Calculated properties

According to rev-vdW-DF2, a van der Waals stack of 5 MoS2 sheets in the order AbA, CaC, AcA, CbC, BcB (sites labeled bottom to top, uppercase for anions and lowercase for cations) (remark: not checked against measurements) has a spacing between the facing atomic planes of layers 1 and 2 (from the bottom) of 3.018 Å, a spacing between the facing atomic planes of layers 2 and 3 (from the bottom) of 3.041 Å, a spacing between the facing atomic planes of layers 3 and 4 (from the bottom) of 3.017 Å and a spacing between the facing atomic planes of layers 4 and 5 (from the bottom) of 3.041 Å.
According to RPA@PBEsol//r2SCAN+rVV10, the reaction HF(g) → HF(surface, split or whole) on HF/β-Si3N4(0001) (adsorbed amount 1.3 nm⁻², surface groups before adsorption: 6.0 F/nm² and 6.0 NH/nm²) (1.50 nm² supercell) (remark: not checked against measurements; a rebuilt layer, which a real surface needn't reach) has a mean reaction energy (from zero up to this coverage) of -0.78 eV.
At the ωB97M-V/SMD//B3LYP-D4 level, the Si-O bond-breaking reaction in wet etching of borosilicate glass (modeled as a SiF3-OB(OH)2 cluster) by aqueous HF2⁻ (3 added explicit waters, c(etchant) = 1 mol/L, along the associative path) (remark: this method missed its lab check) shows a Gibbs energy of the reactant complex relative to the separated reactants (25 °C) of 16.3 kJ/mol, a Gibbs energy of the first intermediate relative to the separated reactants (adduct, 25 °C) of -31.0 kJ/mol, a Gibbs energy of the second transition state relative to the separated reactants (Si-O forms and H transfer, 25 °C) of -11.7 kJ/mol, a Gibbs energy of the second intermediate relative to the separated reactants (adduct, 25 °C) of -26.1 kJ/mol, a Gibbs energy of the third transition state relative to the separated reactants (2 H transfers, 25 °C) of -20.4 kJ/mol and a Gibbs energy of the third intermediate relative to the separated reactants (adduct, 25 °C) of -25.2 kJ/mol.
At the DFT (r2SCAN) level, a single NbOBr2 sheet adopting the NbOI2 crystal structure (relaxed from an initially polar configuration at a biaxial strain of +2%) (remark: not checked against measurements) shows a lattice constant along the metal-oxygen chain axis of 3.963 Å, a lattice constant along the halogen-bridged axis of 7.174 Å, a thickness between its outer atomic planes of 4.16 Å, a metal dimerization (long minus short metal-metal distance across the halogen bridges) of 1.052 Å, an in-plane 2D polarization of 193 pC/m and an effective charge of a metal atom over its polar displacement of 8.9 e.
According to DFT-PBEsol, the (110) surface of NiSi2 (fluorite structure, unreconstructed, terrace ending in a whole Si-Ni-Si layer, vicinal to (111), third lowest-energy edge termination in PBEsol at midway chemical potentials, whose least coordinated atom is Si with 3 neighbours, with 1 more Si atom per period than the crystal and its terraces would have) (remark: not checked against measurements) has a surface energy (chemical potentials midway between the pure elements' limits) of 2.13 J/m2.
At the rev-vdW-DF2 level, the band of the antisymmetric C-H stretch of CH3 bonded to C (the lower in wavenumber of 2 such; 2 modes per cell) at the reacting site after the step O-H* + Hf(MeCp)2Me(OMe) → O-Hf(MeCp)2(OMe)* + CH4 on Q³ α-cristobalite SiO2(101) surface (4.9 SiOH nm⁻²) (1.6 nm² surface cell) (remark: such values missed their lab check in r2SCAN+rVV10; the product may have lower forms) shows a harmonic wavenumber (intensity-weighted mean) of 2998 cm-1.
According to DFT-PBEsol, cadmium as a solute on the (100) face of nickel (Fm-3m) (substitutional Cd on a top-layer Ni site at the step foot of unreconstructed vicinal (9 -1 1), 11.0 Å wide terraces, one Cd every 7.3 Å along the [011] step direction) (remark: converged only to about 0.04 eV) has a change in the work function from the clean surface's of -0.03 eV.
At the LAK level, ZrRhGa (P-62m) (geometry optimized at the r²SCAN level) shows a ballistic conductance per area (across the (0001) plane) of 0.560 ×10¹⁵ S/m², a ballistic conductance per area (across the (10-10) plane) of 0.305 ×10¹⁵ S/m², a ballistic conductance per area (across the (11-20) plane) of 0.307 ×10¹⁵ S/m² and a ballistic conductance per area (across the (10-11) plane) of 0.525 ×10¹⁵ S/m².
At the hybrid DFT (HSE06) level, Cu on Ti's site in anatase TiO2 (I41/amd) (in its lowest form at each charge) (remark: the supercell may bias an open shell's anisotropy; not checked against measurements) shows a slope of the formation energy with tensile biaxial strain in the (001) plane (charge -2, Fermi level at the valence band top) of -97 meV/% and a slope of the formation energy with tensile strain under uniaxial stress along [100] (charge -2, Fermi level at the valence band top) of -39 meV/%.
At the ωB97M-V//ωB97X-D3(BJ) level, the gas-phase dissociative electron attachment e⁻ + SiMe2Cl → SiMe2 + Cl⁻ (remark: not checked against measurements) shows a thermochemical threshold energy at 0 K of 0.11 eV.
At the PBEsol + non-self-consistent spin-orbit coupling on rescaled r2SCAN geometries level, a freestanding 1.76-nm-thick (11-20)-oriented thin film of ruthenium (P63/mmc) (13 monolayers) (remark: functionals differ widely on its moments) shows a density of states at the Fermi level of 1.02 states/(eV atom).
According to ωB97X-D3(BJ), gaseous BH3(SMe2) (name: (dimethyl sulfide)trihydridoboron) has a zero-point energy of 2.943 eV.